DFT results

Zn16OsSi15N32 in P1 | r2SCANh | volume: 10.4 Å³ per atom